RuRhAl<sub>2</sub> (P4/mmm, tetragonal) by optB86b-vdW → energy of mixing ΔE<sub>mix</sub> (reference states: RhAl and RuAl, both in space group Pm-3m) -42.48 meV atom⁻¹